[LAK with a full core hole on r2SCAN geometries] amorphous Ga-Zn oxide (Ga:Zn = 2:1), O atom (neighbours Ga at 1.80 Å (which has 4 O), Ga at 1.81 Å (4 O), Zn at 1.94 Å (4 O); 2.79 Å from the defect) at an O vacancy (charge +2; the missing O was bonded to 2 Ga and 1 Zn; nearest metals Zn at 2.2 Å, Ga at 2.7 Å, Ga at 3.3 Å, Ga at 3.5 Å and Zn at 3.5 Å) (remark: such values missed their lab check; a learned potential made the glass): shift of the onset of the O K-edge absorption (relative to the same atom without the defect) = -0.11 eV, shift of the centroid of the O K-edge absorption (relative to the same atom without the defect) = 0.03 eV
[r2SCAN-D4//ωB97X-D3(BJ)] the gas-phase abstraction Sn(N(CH3)2)4 + CH3 → Sn(CH3NCH2)(N(CH3)2)3 + CH4 (remark: the same calculation in ωB97M-V missed its lab check on activation energies): activation enthalpy at 298 K (from separated reactants, doublet path) = 12.5 kJ/mol